Relaxed structures from a DFT study of interstitial Na at the perfect screw dislocation in SiC (F-43m)

They can include metastable forms and reference structures, such as a clean host or a free molecule. Learned potentials proposed many of the starting structures, and made any amorphous part.

The defect in the dipole's cell (C288NaSi288, charge +3), relaxed in r2SCAN:
577
Lattice="16.3671 -15.1168 1.5399 15.8743 15.1168 -1.5401 0 0 12.3218" pbc="T T T"
Si 23.154 7.872 -0.765
C 10.639 7.189 -0.56
C 21.362 7.268 -0.607
Si 10.639 5.301 -0.511
Si 12.42 7.829 -0.459
Si 19.551 10.427 -0.471
C 14.231 4.71 -0.377
C 19.575 4.77 -0.446
Si 16 5.364 -0.376
C 15.997 7.248 -0.412
Si 17.773 7.899 -0.446
C 12.416 9.718 -0.432
C 17.769 9.782 -0.405
Si 14.193 10.366 -0.367
Si 14.253 2.825 -0.263
C 14.171 12.253 -0.258
Si 15.939 12.911 -0.229
Si 12.616 0.279 -0.026
Si 17.871 0.349 0
Si 31.349 0.309 0.012
C 15.881 14.797 -0.035
C 10.925 -0.394 0.055
C 21.475 -0.27 0.055
Si 4.426 0.367 0.066
C 19.784 -2.805 0.34
Si 10.878 -2.281 0.3
C 4.374 2.247 0.298
Si 27.701 2.796 0.298
Si 21.553 -2.18 0.406
C 25.889 2.123 0.363
C 9.13 -2.993 0.522
Si 6.147 2.864 0.507
Si 9.097 -4.819 0.595
C 6.142 4.753 0.589
C 23.395 -5.345 0.689
Si 24.065 5.338 0.661
C 24.064 7.218 0.718
C 7.285 -5.367 0.83
Si 7.936 5.332 0.825
C 7.941 7.227 0.783
Si 25.179 -4.756 0.919
Si 22.238 2.858 0.931
C 22.272 4.729 0.877
Si 9.735 7.82 0.935
C 25.141 -2.79 1.004
Si 20.459 7.911 0.969
C 20.461 9.795 1.022
Si 5.425 -2.138 1.138
C 8.273 -0.465 1.123
C 9.804 2.142 1.081
C 11.549 4.683 1.073
Si 13.325 5.328 1.138
Si 18.67 5.397 1.103
C 13.319 7.215 1.097
C 18.675 7.275 1.075
Si 15.095 7.864 1.129
Si 11.519 10.342 1.092
C 3.652 -2.801 1.193
Si 26.952 -2.249 1.213
Na 23.968 -0.186 1.228
C 20.483 2.256 1.212
Si 11.571 2.794 1.185
C 16.902 4.741 1.173
C 15.088 9.75 1.164
Si 16.864 10.401 1.162
C 15.159 2.195 1.315
Si 16.912 2.858 1.288
C 16.837 12.285 1.275
C 26.815 -0.361 1.441
Si 1.757 0.339 1.543
Si 9.948 0.264 1.468
Si 15.22 0.31 1.53
Si 28.664 0.289 1.536
Si 20.543 0.402 1.518
C 13.475 -0.351 1.569
C 5.32 -0.259 1.574
C 18.809 -0.285 1.579
C 15.411 -12.922 1.738
Si 17.182 -12.266 1.766
C 17.095 -2.828 1.787
Si 13.518 -2.237 1.757
Si 18.858 -2.176 1.817
C 28.598 2.166 1.788
Si 3.477 2.873 1.84
C 17.155 -10.379 1.876
Si 13.582 -9.789 1.905
Si 18.932 -9.737 1.943
C 13.567 -7.905 1.949
Si 15.348 -7.256 1.92
C 15.339 -5.368 1.888
Si 17.112 -4.721 1.895
C 11.757 -2.891 1.856
C 11.791 -10.44 1.961
C 18.925 -7.846 1.974
C 20.703 -5.317 2.037
Si 11.765 -4.774 1.957
Si 8.183 -2.251 2.008
Si 9.986 -7.287 2.108
Si 20.706 -7.217 2.077
C 9.986 -5.413 2.115
C 22.495 -2.781 2.101
Si 7 0.441 2.107
C 7.053 2.306 2.1
Si 25.002 2.803 2.059
C 24.979 4.68 2.132
Si 22.489 -4.716 2.172
Si 23.157 7.877 2.311
Si 6.378 -4.696 2.434
C 23.184 2.22 2.406
C 8.857 4.695 2.436
C 26.102 -5.405 2.473
C 6.388 -2.798 2.533
Si 8.858 2.8 2.501
Si 21.353 5.391 2.454
C 10.635 7.205 2.519
C 21.365 7.266 2.466
C 19.576 4.765 2.632
Si 10.642 5.311 2.568
Si 12.418 7.835 2.619
Si 17.771 7.897 2.633
C 12.41 9.726 2.645
Si 19.548 10.422 2.608
C 27.868 -2.881 2.734
Si 24.288 -2.344 2.651
Si 19.562 2.894 2.747
C 14.226 4.704 2.703
Si 15.997 5.36 2.704
C 15.995 7.245 2.668
C 17.767 9.779 2.674
Si 14.19 10.37 2.712
Si 2.732 -2.175 2.799
Si 29.644 -2.235 2.836
C 12.478 2.159 2.789
C 17.819 2.227 2.848
Si 14.245 2.817 2.817
C 14.164 12.259 2.82
Si 15.935 12.914 2.851
C 29.59 -0.347 3.023
C 15.87 14.799 3.046
C 10.734 -0.378 3.14
C 2.632 -0.293 3.05
C 16.134 -0.321 3.095
Si 12.532 0.278 3.056
Si 17.87 0.344 3.066
Si 31.354 0.31 3.07
Si 4.369 0.357 3.137
C 21.429 -0.241 3.181
Si 26.098 0.286 3.16
C 18.076 -12.891 3.285
Si 14.511 -12.296 3.308
C 14.423 -2.866 3.313
Si 16.18 -2.208 3.289
C 14.477 -10.411 3.422
Si 16.258 -9.761 3.424
Si 14.439 -4.751 3.42
C 19.775 -2.795 3.427
Si 10.835 -2.253 3.38
Si 22.992 0.675 3.374
C 4.372 2.248 3.378
Si 27.722 2.808 3.393
C 19.827 -10.359 3.491
Si 10.901 -9.805 3.549
C 16.245 -7.873 3.461
Si 12.672 -7.283 3.507
Si 18.024 -7.23 3.497
C 12.666 -5.402 3.482
C 18.016 -5.336 3.462
Si 19.793 -4.7 3.534
Si 21.542 -2.16 3.531
C 25.941 2.15 3.483
Si 21.607 -9.733 3.635
C 10.888 -7.93 3.603
C 21.606 -7.847 3.648
C 9.048 -2.824 3.598
C 24.403 -0.447 3.593
Si 6.137 2.919 3.598
Si 9.066 -4.744 3.671
C 6.138 4.781 3.677
Si 24.071 5.347 3.742
Si 23.398 -7.261 3.81
C 23.404 -5.365 3.769
C 24.065 7.223 3.795
C 7.281 -5.353 3.91
Si 7.94 5.337 3.907
C 7.943 7.229 3.866
Si 25.222 -4.847 4.005
C 22.263 4.774 3.967
Si 9.739 7.814 4.036
Si 20.454 7.907 4.046
C 25.259 -3.009 4.099
Si 22.19 2.947 4.058
C 20.454 9.787 4.102
Si 5.426 -2.159 4.216
C 9.784 2.114 4.183
C 11.543 4.673 4.153
Si 13.321 5.323 4.217
Si 18.667 5.396 4.181
C 13.317 7.213 4.175
C 18.673 7.273 4.154
Si 15.094 7.863 4.208
C 15.088 9.751 4.242
Si 11.523 10.33 4.187
Si 16.865 10.403 4.24
C 3.651 -2.811 4.271
Si 27.016 -2.288 4.3
C 20.459 2.264 4.305
Si 11.561 2.779 4.272
C 16.901 4.74 4.252
C 15.158 2.194 4.392
Si 16.911 2.857 4.365
C 16.84 12.289 4.353
C 27.057 -0.394 4.547
C 13.476 -0.355 4.617
C 5.261 -0.294 4.63
Si 1.756 0.34 4.632
Si 15.22 0.308 4.589
Si 28.759 0.282 4.621
Si 6.982 0.414 4.623
Si 20.456 0.379 4.629
C 18.746 -0.29 4.663
Si 9.901 0.239 4.726
C 15.409 -12.922 4.814
Si 17.181 -12.267 4.844
Si 13.514 -2.24 4.825
C 11.753 -2.896 4.913
C 17.083 -2.833 4.871
Si 18.839 -2.182 4.9
C 28.623 2.164 4.873
Si 3.476 2.873 4.923
C 11.801 -10.432 5.049
C 17.154 -10.381 4.955
Si 13.585 -9.784 4.989
Si 18.931 -9.739 5.023
C 13.568 -7.902 5.032
Si 15.348 -7.255 5.002
C 15.336 -5.369 4.971
Si 11.763 -4.777 5.025
Si 17.108 -4.723 4.977
C 18.923 -7.851 5.054
C 20.699 -5.332 5.114
Si 24.999 2.794 5.118
Si 9.986 -7.287 5.17
Si 20.704 -7.225 5.155
C 9.983 -5.412 5.163
Si 22.485 -4.733 5.246
C 22.494 -2.832 5.157
C 24.431 -0.527 5.238
C 7.043 2.236 5.158
C 24.966 4.677 5.214
Si 8.176 -2.303 5.265
C 23.171 2.135 5.436
Si 23.154 7.873 5.395
Si 6.368 -4.71 5.521
Si 24.31 -2.355 5.533
C 8.848 4.686 5.516
Si 21.342 5.413 5.549
C 21.358 7.276 5.548
C 26.108 -5.42 5.59
C 6.369 -2.826 5.634
C 8.266 -0.474 5.609
Si 8.837 2.791 5.579
C 10.641 7.183 5.602
C 19.569 4.774 5.715
Si 10.64 5.298 5.65
C 15.995 7.248 5.748
Si 12.421 7.826 5.702
Si 17.771 7.9 5.713
C 12.42 9.713 5.729
Si 19.55 10.429 5.688
C 27.879 -2.898 5.841
Si 19.552 2.906 5.833
C 14.229 4.71 5.783
Si 15.998 5.364 5.783
C 17.767 9.784 5.755
Si 14.195 10.365 5.794
Si 2.736 -2.168 5.878
Si 29.649 -2.24 5.93
C 12.495 2.163 5.87
C 17.812 2.231 5.934
Si 14.251 2.824 5.896
C 14.177 12.251 5.903
Si 15.943 12.911 5.932
Si 26.065 0.238 6.049
C 29.607 -0.353 6.134
C 2.662 -0.286 6.134
Si 12.616 0.279 6.133
C 15.886 14.797 6.125
C 10.925 -0.395 6.215
C 16.111 -0.319 6.186
C 21.378 -0.295 6.198
Si 17.848 0.348 6.154
Si 31.359 0.309 6.168
Si 4.426 0.367 6.226
Si 23.112 0.362 6.185
C 18.075 -12.891 6.366
Si 14.52 -12.291 6.393
C 14.411 -2.862 6.395
Si 16.171 -2.208 6.372
C 14.483 -10.409 6.503
Si 16.261 -9.76 6.505
C 16.246 -7.874 6.542
C 18.014 -5.342 6.542
Si 14.433 -4.749 6.501
C 19.768 -2.815 6.501
Si 10.878 -2.282 6.46
C 25.901 2.113 6.544
C 4.374 2.247 6.458
Si 27.702 2.789 6.466
C 19.827 -10.357 6.572
Si 10.895 -9.802 6.631
Si 12.668 -7.28 6.588
Si 18.024 -7.232 6.577
C 12.657 -5.396 6.564
Si 19.79 -4.71 6.61
Si 21.535 -2.184 6.576
Si 21.607 -9.726 6.725
C 10.879 -7.918 6.684
C 21.607 -7.84 6.733
C 9.13 -2.993 6.683
Si 6.148 2.864 6.668
C 6.142 4.752 6.75
C 23.403 -5.352 6.849
Si 9.097 -4.819 6.755
Si 24.069 5.348 6.824
Si 23.401 -7.253 6.894
C 7.942 7.223 6.944
C 24.064 7.226 6.878
C 7.285 -5.367 6.989
C 22.263 4.761 7.026
Si 7.936 5.33 6.986
Si 25.196 -4.778 7.087
Si 22.218 2.914 7.112
Si 9.739 7.812 7.1
Si 20.455 7.919 7.128
C 25.187 -2.853 7.164
C 9.804 2.142 7.242
C 11.549 4.682 7.236
C 18.673 7.28 7.235
C 20.459 9.8 7.181
Si 5.425 -2.137 7.299
C 8.273 -0.465 7.283
Si 11.571 2.793 7.347
C 16.899 4.744 7.334
Si 13.325 5.327 7.299
Si 18.664 5.403 7.264
C 13.319 7.214 7.26
Si 15.095 7.864 7.291
C 15.088 9.749 7.327
Si 11.523 10.332 7.256
Si 16.864 10.401 7.324
C 3.651 -2.799 7.353
Si 26.977 -2.267 7.373
C 20.473 2.264 7.372
Si 16.904 2.862 7.449
C 16.837 12.286 7.438
C 15.154 2.196 7.477
C 26.891 -0.382 7.604
Si 9.948 0.264 7.629
C 13.471 -0.352 7.732
C 5.32 -0.258 7.734
Si 1.76 0.34 7.704
Si 15.212 0.311 7.692
Si 28.692 0.281 7.69
Si 20.482 0.401 7.655
C 18.775 -0.289 7.751
C 15.415 -12.922 7.899
Si 17.184 -12.265 7.927
C 17.088 -2.831 7.949
Si 13.516 -2.237 7.919
C 17.156 -10.379 8.037
C 15.337 -5.369 8.05
C 11.756 -2.89 8.018
Si 18.849 -2.184 7.976
C 28.608 2.161 7.95
Si 3.478 2.873 8.001
C 11.793 -10.442 8.125
Si 13.582 -9.79 8.067
Si 18.932 -9.737 8.104
C 13.567 -7.905 8.11
C 18.925 -7.846 8.134
Si 15.347 -7.257 8.081
Si 11.765 -4.773 8.118
Si 17.11 -4.723 8.055
Si 20.707 -7.217 8.236
C 20.706 -5.319 8.194
C 22.508 -2.788 8.243
Si 8.183 -2.251 8.169
Si 25 2.822 8.211
Si 9.987 -7.284 8.27
C 9.986 -5.41 8.275
Si 22.496 -4.713 8.327
Si 7 0.441 8.268
C 7.053 2.306 8.261
C 24.983 4.699 8.293
Si 23.157 7.885 8.473
C 26.11 -5.422 8.64
Si 6.378 -4.693 8.594
Si 23.175 0.453 8.589
C 23.177 2.312 8.575
C 8.857 4.695 8.598
Si 21.346 5.411 8.622
C 21.361 7.28 8.624
C 6.388 -2.796 8.693
Si 24.32 -2.288 8.722
Si 8.858 2.8 8.662
Si 10.642 5.31 8.732
C 10.635 7.203 8.685
C 19.571 4.774 8.79
C 15.995 7.245 8.83
Si 12.418 7.834 8.783
Si 17.771 7.898 8.796
C 12.41 9.724 8.812
C 17.767 9.78 8.837
Si 19.549 10.422 8.771
C 27.882 -2.894 8.898
Si 19.553 2.906 8.904
C 14.226 4.705 8.866
Si 15.996 5.362 8.867
Si 14.189 10.369 8.877
Si 2.731 -2.175 8.961
Si 29.652 -2.239 8.998
C 12.478 2.159 8.952
C 17.813 2.232 9.008
Si 14.244 2.818 8.98
C 14.162 12.258 8.988
Si 15.934 12.913 9.016
C 29.607 -0.351 9.184
C 2.632 -0.293 9.213
Si 12.531 0.279 9.22
Si 26.125 0.271 9.239
Si 31.362 0.31 9.232
Si 17.852 0.351 9.227
C 15.868 14.799 9.213
C 10.733 -0.377 9.302
C 16.126 -0.32 9.262
C 21.541 -0.227 9.338
Si 4.369 0.358 9.299
C 18.078 -12.891 9.446
Si 14.515 -12.296 9.47
C 14.423 -2.865 9.476
Si 10.835 -2.252 9.541
Si 16.18 -2.209 9.452
C 24.461 -0.485 9.533
C 4.372 2.249 9.54
Si 27.717 2.805 9.548
C 14.479 -10.411 9.583
Si 16.26 -9.76 9.585
C 16.246 -7.872 9.622
C 12.668 -5.4 9.644
C 18.019 -5.335 9.622
Si 14.439 -4.751 9.581
C 19.783 -2.791 9.58
C 25.936 2.142 9.63
C 19.828 -10.358 9.652
Si 10.903 -9.798 9.71
Si 12.674 -7.281 9.668
Si 18.026 -7.229 9.657
Si 19.797 -4.701 9.689
Si 21.56 -2.173 9.668
Si 21.608 -9.733 9.795
C 10.891 -7.924 9.764
C 21.607 -7.848 9.809
Si 9.067 -4.741 9.833
C 9.048 -2.822 9.759
Si 6.137 2.919 9.759
C 6.138 4.782 9.838
C 23.405 -5.367 9.926
Si 24.064 5.358 9.9
Si 23.398 -7.261 9.969
C 7.941 7.232 10.028
C 24.064 7.233 9.956
C 7.281 -5.348 10.07
Si 22.229 2.948 10.142
C 22.255 4.789 10.117
Si 7.94 5.339 10.068
Si 25.218 -4.84 10.155
C 25.254 -3.003 10.22
Si 9.735 7.821 10.198
Si 20.456 7.906 10.213
C 9.784 2.115 10.345
C 11.543 4.673 10.316
Si 18.669 5.397 10.346
C 13.317 7.213 10.338
C 18.674 7.273 10.317
C 20.455 9.786 10.265
Si 11.516 10.336 10.35
C 3.651 -2.811 10.434
Si 27.011 -2.295 10.447
Si 5.426 -2.159 10.378
C 20.468 2.279 10.44
Si 11.561 2.779 10.435
C 16.902 4.741 10.415
Si 13.322 5.323 10.38
Si 15.095 7.863 10.371
C 15.088 9.75 10.405
Si 16.866 10.402 10.403
Si 16.911 2.859 10.53
C 16.84 12.288 10.516
C 15.159 2.195 10.555
C 27.063 -0.396 10.67
Si 20.444 0.418 10.708
C 13.477 -0.354 10.781
C 5.261 -0.294 10.792
C 18.765 -0.292 10.814
Si 1.755 0.34 10.796
Si 15.219 0.31 10.756
Si 28.767 0.281 10.772
Si 6.982 0.414 10.784
Si 9.901 0.239 10.888
C 15.413 -12.922 10.976
Si 17.183 -12.266 11.006
C 17.092 -2.83 11.032
Si 13.515 -2.239 10.988
C 28.621 2.163 11.03
C 17.155 -10.38 11.116
Si 13.586 -9.784 11.149
C 15.34 -5.367 11.132
Si 17.112 -4.722 11.137
C 11.754 -2.895 11.075
Si 18.852 -2.185 11.058
Si 3.477 2.873 11.085
C 11.801 -10.432 11.208
Si 18.932 -9.739 11.184
C 13.57 -7.901 11.193
C 18.923 -7.85 11.214
Si 15.349 -7.254 11.163
Si 11.764 -4.775 11.186
C 24.375 -0.486 11.177
Si 9.986 -7.282 11.331
Si 20.704 -7.226 11.315
C 9.984 -5.408 11.324
C 20.699 -5.332 11.273
C 22.487 -2.839 11.304
C 7.043 2.237 11.319
Si 24.98 2.807 11.256
Si 22.484 -4.74 11.401
Si 8.177 -2.302 11.426
Si 22.841 0.457 11.405
C 24.967 4.687 11.367
Si 24.287 -2.336 11.612
C 23.145 2.247 11.594
Si 6.369 -4.71 11.683
Si 8.837 2.792 11.74
C 8.848 4.688 11.677
Si 21.354 5.397 11.711
C 26.099 -5.405 11.75
C 6.369 -2.825 11.796
C 8.266 -0.473 11.771
C 27.862 -2.89 12.005
Si 2.736 -2.169 12.04
C 12.496 2.163 12.032
Si 19.566 2.901 11.992
Si 29.638 -2.24 12.094
Si 26.102 0.288 12.119
C 17.822 2.229 12.092
C 29.588 -0.352 12.302
C 2.662 -0.287 12.297
C 16.126 -0.318 12.344
C 18.075 -12.891 12.528
Si 16.178 -2.206 12.533
Si 14.52 -12.291 12.552
C 14.416 -2.86 12.555
C 14.483 -10.408 12.664
C 19.828 -10.357 12.734
Si 16.261 -9.759 12.665
C 16.248 -7.872 12.703
Si 12.669 -7.278 12.748
Si 18.026 -7.23 12.738
C 12.66 -5.394 12.724
C 18.019 -5.338 12.703
Si 14.436 -4.748 12.661
Si 10.893 -9.798 12.787
C 10.881 -7.915 12.844
Si 19.795 -4.706 12.771
Si 21.606 -9.726 12.886
C 21.607 -7.838 12.894
Si 23.4 -7.251 13.055
